Computed values

LAK ΔSCF on r²SCAN geometries gives an In atom (with a share of the trapped electrons; neighbours O at 2.10, 2.17 and 2.28 Å; nearest metal Ga at 2.66 Å; 1.72 Å from the defect) at an O vacancy with one H 3.6 Å away (charge -1; as H on metal; the missing O was bonded to 1 In, 2 Ga and 1 Zn; the metals nearest to the vacant site are Ga at 1.3 Å, In at 1.7 Å, Zn at 2.7 Å, Ga at 3.1 Å and Zn at 3.3 Å) in amorphous In-Ga-Zn oxide (In:Ga:Zn = 2:1:3) (remark: not checked against measurements; a learned potential made the glass; metals trap two of the electrons, and in HSE06 such forms are almost never as stable as charge +1; without the cell's charged background, about 0.2 eV higher per unit of positive charge) a core-level In 3d binding-energy shift (relative to its element's mean in the defect-free film) of -0.12 eV.

r²SCAN ΔSCF on r²SCAN+rVV10 geometries predicts that a C atom (bonded to O and Mo; one of 5 alike) of intact adsorbed Mo(CO)6 on clean GaN(10-10) (at a coverage of 1.01/nm²) (remark: not checked against measurements; less sure, as electrons probably drifted into a level that the hole pulls down) has a core-level C 1s binding-energy shift (relative to C bonded to O and Mo in gaseous hexacarbonylmolybdenum) of -1.40 eV and a final-state (screening) part of the C 1s shift (relative to C bonded to O and Mo in gaseous hexacarbonylmolybdenum) of -1.92 eV.

PBEsol (partly with r²SCAN force constants) + T-matrix and Boltzmann transport gives a nitrogen dopant on an oxygen site (N_O) in bixbyite In2O3 (q = -1, defect density 1×10²⁰ cm⁻³, without phonon-carrier scattering) (remark: the same calculation in r2SCAN missed its lab check on dopants that give free carriers; the defect's scattering is probably a little low) a lattice thermal conductivity at 300 K (with only the defect's force-constant change) of 12.6 W/(m K).

RPBE//rev-vdW-DF2 predicts that the CH2CHCH2* + O* → CH2CHCH* + OH* step on the (111) surface of Pt has an activation barrier from the separately adsorbed reactants of 1.47 eV.

DFT-r2SCAN gives an O atom (bonded to 1 Ga and 3 Zn at 1.85 to 2.08 Å) in amorphous Ga-Zn mixed oxide with a molar Ga-to-Zn ratio of 1:2 (pristine structure from quench run 6) (remark: such values missed their lab check; a learned potential made the glass) a quadrupole coupling C_Q of ¹⁷O of -2.16 MHz and a field-gradient asymmetry η of 0.78.

CCSD(T)//ωB97X-D3(BJ) predicts that the electron-induced loss of a singly charged oxygen cation from gas-phase ReOF4 leaving neutral ReF4 and 2 free electrons (remark: not checked against measurements; a large triples correction) has a thermochemical threshold energy at 0 K of 19.78 eV.

HSE06 ΔSCF on r²SCAN+rVV10 geometries gives a surface Ti atom (bonded to 5 O, and to O of the adsorbate; 0.7 Å below the adsorbate-free surface's top heavy atom) beside intact adsorbed CF3COOH on pristine (101) facet of anatase TiO2 (at a coverage of 0.86/nm²) (remark: its lab check passed, but had no case like this; its calibration, in a metal, may not carry over; less sure for a transition metal in a compound) a core-level Ti 2p3/2 binding energy (from the vacuum level of the adsorbate-free surface, calibrated to one measured line) of 463.80 eV.

DFT-PBEsol predicts that oxygen-deficient antipolar Pbca Hf0.5Zr0.5O2 with cation fractions of 6.25% La and 3.12% Ce compensated by vacancies at 1.56% of the oxygen positions (σ = 0, single SQS configuration, Zr15Hf14La2CeO63) (remark: not checked against measurements) has a calculated band gap (counting any defect levels) of 2.14 eV.